Computed values

compound & symmetry & functional & result \\
\hline
Th3Ni3Sn4 & I-43d & r2SCAN & density 9.92 g/cm³; energy relative to competing phases 21 meV/atom; cohesive energy 5.09 eV/atom; N(E$_{F}$) 1.06 per eV per atom \\
intermetallic CoNiAl$_{2}$ & P4/mmm, #123 & r2SCAN & density 6.14 g/cm³; energy relative to competing phases -1 meV/atom; cohesive energy 4.75 eV/atom; N(E$_{F}$) 0.33 per eV per atom \\
CaCu3S3 & R-3 & r2SCAN & density 4.34 g/cm³; energy relative to competing phases 33 meV/atom; cohesive energy 4.09 eV/atom; N(E$_{F}$) 0.60 per eV per atom \\
LaRh2Sb2 & P4/nmm & r2SCAN & density 8.96 g/cm³; energy relative to competing phases -22 meV/atom; cohesive energy 4.93 eV/atom; N(E$_{F}$) 0.58 per eV per atom \\
scandium rhodium antimonide ScRhSb & F$\bar{4}$3m, #216 & r2SCAN & density 7.21 g/cm³; energy relative to competing phases -100 meV/atom; cohesive energy 5.04 eV/atom; N(E$_{F}$) 0.86 per eV per atom \\
intermetallic NaAgBi & P$\bar{6}$m2, #187 & r2SCAN & density 7.47 g/cm³; cohesive energy 2.29 eV/atom; N(E$_{F}$) 0.19 per eV per atom \\
La$_{4}$ON$_{2}$ & R$\bar{3}$m, #166 & r2SCAN+rVV10 & density 6.72 g/cm³; energy relative to competing phases 32 meV/atom; cohesive energy 6.03 eV/atom; N(E$_{F}$) 0.37 per eV per atom \\
Ge$_{2}$As$_{2}$Se$_{5}$ & P$\bar{3}$m1, #164 & r2SCAN+rVV10 & density 5.64 g/cm³; energy relative to competing phases 98 meV/atom; cohesive energy 3.21 eV/atom \\
lanthanum palladium oxide La$_{4}$PdO$_{8}$ & Cmmm, #65 & r2SCAN+U+rVV10 & density 7.13 g/cm³; energy relative to competing phases 75 meV/atom \\
SrAgTeF & P4/nmm, #129 & r2SCAN+rVV10 & density 6.36 g/cm³; energy relative to competing phases -24 meV/atom; cohesive energy 4.28 eV/atom \\
Bi16CrTi15O56 & P-1 & r2SCAN & density 7.41 g/cm³; energy relative to competing phases 43 meV/atom; cohesive energy 5.41 eV/atom \\
intermetallic Pt$_{3}$Sn$_{2}$ & Pnma, #62 & r2SCAN & density 14.58 g/cm³; energy relative to competing phases 83 meV/atom; cohesive energy 5.15 eV/atom; N(E$_{F}$) 0.28 per eV per atom \\
Ta6O & C2/m & r2SCAN & density 16.06 g/cm³; energy relative to competing phases 9 meV/atom; cohesive energy 7.85 eV/atom; N(E$_{F}$) 0.52 per eV per atom \\
monoclinic Nb$_{6}$C$_{5}$ & - & r2SCAN & density 7.63 g/cm³; energy relative to competing phases -65 meV/atom; cohesive energy 7.67 eV/atom; N(E$_{F}$) 0.36 per eV per atom \\
magnesium tungsten oxide Mg$_{3}$WO$_{6}$ & R$\bar{3}$, #148 & r2SCAN & density 5.40 g/cm³; energy relative to competing phases 33 meV/atom; cohesive energy 5.76 eV/atom \\
intermetallic Ce$_{2}$Co$_{3}$Ru & R$\bar{3}$m, #166 & r2SCAN & density 9.60 g/cm³; energy relative to competing phases 45 meV/atom; cohesive energy 4.92 eV/atom; N(E$_{F}$) 1.03 per eV per atom \\